First-principles data

- Sr2NbVO7 (No. 36): PBE+U lattice constant a 3.903 Å, unit cell dimension b 26.18 Å, c 5.922 Å
- RuCo (No. 166): vdW-DF (remark: not the ground state; doubtful: it includes the strain energy of another functional's geometry) total energy with respect to the Pm structure 17.85 meV/atom
- Na4Cl3Br (I4/mmm): PBEsol+D3(BJ) CBM effective mass 0.38 m₀
- Co3NiSi8 (No. 65), +0.8% biaxial strain in the (001) plane: DFT-PBEsol V/N 12.7 A^3/atom
- MoS2, two-dimensional structure, +1.5% uniaxial strain along a shortest lattice vector: DFT-HSE06 computed lowest direct band-gap energy E_dir 2.087 eV
- ZnAg3 (No. 194): DFT-PBEsol density of states within about 0.2 eV of the Fermi energy 0.241 states/eV per atom
- SiCO4 (No. 3), -2.4% biaxial strain in the (010) plane: DFT-PBEsol (remark: doubtful) reciprocal of the direction-averaged inverse hole effective mass 4.394 m₀
- Li2TaNbO6 (No. 146), +0.8% biaxial strain in the (0001) plane: DFT (LDA) computed lowest direct band-gap energy E_dir 3.513 eV